La₃SnO₂ [I4/mmm, #139], hydrogen substitutional on oxygen, substituted fraction x = 1/10 | HSE06 | substitution energy 5.34 eV